DFT results

Within WC, a (001) slab of rock-salt BaSe (film 6.6 angstroms in thickness) is found to have an EA of 2.1 eV. In experiments on BaSe (cubic, Fm-3m), the electron affinity is 0.95 eV (298 K).

A (010) slab of monoclinic ordered Hf0.5Zr0.5O2 (P2_1/m) (film 3.6 angstroms in thickness) was studied in PBEsol, where its EA equals 2.6 eV.

Within PBE, orthorhombic ordered Sc0.6In0.4N (Immm) is found to have a conduction-band effective mass of 0.30 mₑ.

Within PET-OMat-S (machine-learned potential), Sn substituting for Ti in HfTiN2 (Pmmn) (1 in 8) is found to have a substitution energy E_sub of 6.3 eV.

Within PBEsol, Ta incorporated on the Hf sublattice (TaHf) (site 1 of 2) in trigonal ordered Hf0.5Zr0.5N (P-3m1) (11.1% Ta doping) is found to have an average DOS within approximately ±0.4 eV of the Fermi level of 0.320 states/eV per atom.

A (010) slab of orthorhombic MoGe2 (Pnma) (film 3.5 angstroms in thickness) was studied in PBE, where its surface energy γ equals 1.6 J/m2.

A (110) slab of tetragonal CoCuAl (I4mm) (film 6.0 angstroms in thickness) was studied in PBEsol, where its work function equals 4.8 eV.

Within PBE, the (010) surface of PtNiGe2 (P21/m) (5.4 Å film) is found to have an average DOS within approximately ±0.2 eV of the Fermi level of 0.523 states/eV per atom.

Within WC, a (010) slab of monoclinic ordered Cs0.2K0.8 (C2/m) (film 14.7 angstroms in thickness) is found to have a surface energy γ of 0.2 J/m2.

Within HSE06, a 2D sheet of WSeTe (remark: doubtful) is found to have an IP of 5.7 eV.

Within HSE06, trigonal ordered Cd0.5Hg0.5Se (P3m1) is found to have a calculated direct band gap of 0.510 eV.

Within HSE03, the (11-20) surface of MgZn3O4 (P3m1) (8.1 Å film) is found to have an IP of 6.8 eV.

Within SevenNet-l3i5 (machine-learned potential), AuInO2 (R-3m) is found to have an E_form of -1.0 eV atom⁻¹.

Within LDA, a (11-20) slab of rhombohedral AgInAsI (R3m) (film 8.6 angstroms in thickness) is found to have a surface energy γ of 0.4 J/m2.

A thin film exposing the (100) face of TaPO5 (thickness ≈ 10 Å, indices referred to the ordered cell) was studied in HSE06@PBE, where its EA equals 4.3 eV.

Within MACE-MPA-0 (machine-learned potential), the (001) surface of beta-SbO2 (C2/c) (11.7 Å film) is found to have a surface energy γ of 1.2 J/m2.

A 2D sheet of monoclinic ordered Sb2Se0.5Te2.5 (C2/m) (2L) was studied in PBE+D3(BJ), where its EA equals 4.3 eV.

A (110) slab of B2 FeRh (film 6.3 angstroms in thickness) was studied in PBEsol, where its average DOS within approximately ±0.2 eV of the Fermi level equals 0.890 states/eV per atom, its degree of spin polarisation around E_F equals -44.01 % and its largest on-site spin moment equals 3.153 Bohr magnetons.

orthorhombic YScInN3 (Imm2) was studied in LDA, where its conduction-band effective mass equals 0.37 mₑ.

Within PBE, Bi incorporated on the Te sublattice (BiTe) in cubic MnTe2 (Pa-3) (1-in-16 replacement) (remark: not the ground state) is found to have an average DOS within approximately ±0.4 eV of the Fermi level of 0.787 states/eV per atom, a degree of spin polarisation around E_F of -32.92 %, a total magnetization of the cell of 24.39 Bohr magnetons and a largest on-site spin moment of 3.313 Bohr magnetons.

A 2D sheet of trigonal PtS2 (P-3m1) (3L) was studied in PBE+D3(BJ), where its EA equals 4.8 eV.

Within PBEsol, a (11-20) slab of rhombohedral La2CCl (R-3m) (film 5.7 angstroms in thickness) is found to have a work function of 2.5 eV.

Within PET-MAD-S 1.6 (machine-learned potential), Ge substituting for Al in ZnAl2O4 spinel (Fd-3m) (1 in 8) is found to have a substitution energy E_sub of 5.6 eV.

A neutral vacant Zn site (VZn) (site 4 of 4) in orthorhombic CdZn4S4Se (Imm2) (30-atom supercell) was studied in r²SCAN (remark: doubtful: the moment doesn't fit the electron count, so bands are partly filled on this k-mesh), where its total magnetization of the cell equals 1.102 Bohr magnetons and its largest on-site spin moment equals 0.183 Bohr magnetons.

A neutral vacant C site (VC) in hexagonal Al2CO (P-6m2) (32-atom supercell) was studied in PBEsol (remark: doubtful), where its total magnetization of the cell equals 0.374 Bohr magnetons and its largest on-site spin moment equals 0.037 Bohr magnetons.

orthorhombic PtPdNi2 (Pmmm) was studied in r²SCAN, where its net spin moment equals 0.6 μB per atom.

Within optB88-vdW, a (110) slab of zinc-blende SiC (6.2 Å film with H-terminated surfaces) (remark: doubtful) is found to have an EA of 4.1 eV.

Within HSE06, a (11-20) slab of wurtzite GaSb (film 10.8 angstroms in thickness) is found to have an EA of 3.7 eV. When GaSb (F-43m) is measured, the electron affinity is 4.06 eV (approximate value).

A (001) slab of pyrite PtP2 (film 5.7 angstroms in thickness) was studied in r²SCAN, where its EA equals 5.0 eV.

Within PBEsol, Cd substituting for Ga (site 2 of 4) in Ga6P5N (Cm) (1 in 18) is found to have a substitution energy E_sub of 0.9 eV.

orthorhombic Si2C (C222_1) was studied in PBEsol (remark: doubtful: it includes the strain energy of another functional's geometry), where its E_form equals 0.3 eV atom⁻¹.

Within PW91, a (11-20) slab of α-NaFeO2-type SrHfN2 (film 6.6 angstroms in thickness) (remark: doubtful: it includes the strain energy of another functional's geometry) is found to have a surface energy γ of 1.4 J/m2.